DFT results

Compound, System, Theory, Remark, Result
bare monoclinic WO3(001), "ordered monolayer of the sulfonic acid C18H38O3S (R-SO3H → RSO3* + H*, R = octadecyl, H* on a surface anion), 3.69 molecules per nm², 2 per cell", rev-vdW-DF2, this kind of calculation missed its lab check; such tilts were far too large, avg. tail tilt vs. surface normal 48 deg
single Nb atom on freestanding 1H-phase WS2 monolayer with both S atoms removed from each of two neighbouring columns, "landing site, 77 atoms in the sheet supercell", r2SCAN+rVV10, -, "highest occupied level relative to vacuum on the atom side -4.94 eV; LUMO level, with the atom-side vacuum level as zero -4.54 eV"
polar orthorhombic (Pca21) Hf0.5Zr0.5O2 with Y on 6.25% of the cation sites and compensating vacancies on 1.56% of the O sites, "(001) film at +3% biaxial strain, one quasi-random Hf15Zr15Y2O63 cell", LDA, not checked against measurements, lattice constant a 5.363 Å; unit-cell dimension along the b axis 5.163 Å; unit-cell dimension along the c axis 4.946 Å
non-crystalline In–Ga–Zn oxide with [In]:[Ga]:[Zn] = 3:1:1, "O atom (neighbours In at 2.15 Å (which has 5 O), In at 2.25 Å (6 O), In at 2.27 Å (6 O), In at 2.52 Å (6 O); 2.76 Å from the defect) at interstitial H (charge -1; as H on metal; nearest metals Zn at 1.7 Å, In at 1.9 Å, In at 3.0 Å, In at 3.3 Å and Ga at 3.4 Å)", HSE06 ΔSCF on r2SCAN geometries, "not checked against measurements; a learned potential made the glass; usually not the lowest form at this charge; without the cell's charged background, about 0.2 eV higher per unit of positive charge", O 1s core-level binding energy shift relative to the O average in the defect-free film -0.92 eV
W in place of In close to the boundary between an amorphous Al2O3 film and the underlying bixbyite-structure In2O3(001), "3.7 Å deep in bixbyite-phase In2O3, relative to interface 1", r2SCAN, one site in one model; one charge is only metastable; the same calculation in HSE06 missed its lab check, ε(+3/+2) above E_V of bixbyite In2O3 1.77 eV
monoclinic (P21/c) Hf0.5Zr0.5O2 with Al on 3.12% of the cation sites and Ta on 3.12% of the cation sites, "stress-free, one quasi-random Hf15Zr15AlTaO64 cell", r2SCAN+rVV10, -, mean atomic charge of Al from Bader analysis 2.60 e; mean atomic charge of Hf from Bader analysis 2.72 e; mean atomic charge of Zr from Bader analysis 2.68 e; mean atomic charge of Ta from Bader analysis 3.03 e; mean atomic charge of O from Bader analysis -1.35 e
NiF2(110) facet, "reaction Ni* + F* + Sn(acac)2(g) → Ni(acac)* + SnF(acac)(g) at a top Ni atom (originally bonded to 5 F), 1.20 nm² surface cell", ωB97M-V//r2SCAN+rVV10, not checked against measurements, ligand uptake energy (negative = exothermic) -0.89 eV
reaction MoO2ClBr(g) → MoOClBr(g) + O(g), -, PBE0-D3(BJ)//ωB97X-D3(BJ), not checked against measurements, bond dissociation energy at 0 K 5.84 eV
the gas-phase ion-pair formation e⁻ + BBr3(py) → BBr3⁻ + pyridine⁺ + e⁻, py: pyridine, B2GP-PLYP-D3(BJ)//ωB97X-D3(BJ), not checked against measurements, thermodynamic energy threshold E_thr at 0 K 9.55 eV
single Zn atom adsorbed on clean TiN(111) with Ti as the outermost layer, -, transition-state theory on RPBE with rev-vdW-DF2's prefactor, the same calculation in r2SCAN+rVV10 missed its lab check on barriers; the slab's magnetism may be an artefact, Γ_hop per path in the easiest direction at 25 °C 2.8e+10 s⁻¹; Γ_hop per path in the easiest direction at 100 °C 6.7e+10 s⁻¹
amorphous indium zinc oxide with an atomic In:Zn ratio of 1:5, "Zn atom (with a share of the trapped electrons; neighbours O at 1.98, 1.99 and 2.00 Å; nearest metal In at 2.60 Å; 2.25 Å from the defect) at interstitial H (charge -1; as a hydroxyl; nearest metals Zn at 2.3 Å, Zn at 2.3 Å, Zn at 2.6 Å, Zn at 2.7 Å and Zn at 2.9 Å)", LAK ΔSCF on r2SCAN geometries, "not checked against measurements; a learned potential made the glass; it may ionize in a larger cell; metals trap two of the electrons, and in HSE06 such forms are almost never as stable as charge +1; without the cell's charged background, about 0.2 eV higher per unit of positive charge", Zn 2p core-level binding energy shift relative to the Zn average in the defect-free film -0.33 eV
CH3NCH2 adsorbed on Si-terminated IrSi(011) (axes b < a < c), -, detailed balance with unit sticking on rev-vdW-DF2, this method missed its lab check on binding energies, log10(k_d/s⁻¹) for desorption at 200 °C 0.0; log10(k_d/s⁻¹) for desorption at 300 °C 3.0; log10(k_d/s⁻¹) for desorption at 400 °C 5.1
bismuth-doped tetragonal HfO2 (space group P42/nmc) with Bi on 6.25% of its cation sites and compensating vacancies on 1.56% of its O sites, "fully relaxed, single Hf30Bi2O63 SQS", HSE06 on r2SCAN+rVV10 geometries, "not checked against measurements; the tetragonal cell is distorted, and is tetragonal only on average", "shift of the highest occupied level from its position in the polar Pca2_1 phase, using anion alignment -0.34 eV; conduction-band offset relative to the polar Pca21 phase (anion-aligned) 0.61 eV"
gas-phase dissociation Ge(allyl)Cl3⁻ → Ge(allyl)Cl2 + Cl⁻, -, ωB97M-V//ωB97X-D3(BJ), not checked against measurements, dissociation energy D_0 1.75 eV
"Σ3 (112) symmetric tilt grain boundary about the [1-10] axis in CsCl-type RuAl, with W substituting for Al", 2.29 at/nm² of solute, LAK + Landauer transport, the same calculation in r2SCAN missed its lab check on pure metals' clean boundaries; may not be converged, solute-induced increase in specific grain boundary resistance 0.137 fΩ m²; areal resistance 0.834 fΩ m²; mean electron reflectivity 53.2 %; Landauer conductance per unit area 0.6382 ×10¹⁵ S/m²
reaction Ti(N(CH3)2)2Cl2* → Ti(N(CH3)2)Cl2* + N(CH3)2* on Si-terminated C54-TiSi2(111), -, harmonic transition-state theory on optB88-vdW//rev-vdW-DF2, the same calculation in rev-vdW-DF2 missed its lab check on barriers, "log10 of the forward rate constant in s⁻¹ at 200 °C 10.0; log10 of the forward rate constant in s⁻¹ at 300 °C 10.6; log10 of the forward rate constant in s⁻¹ at 400 °C 11.1; log10 of the reverse rate constant in s⁻¹ at 300 °C, per site at unit coverages 9.6; log10 of the reaction probability per incident gas molecule at 300 °C 0.0"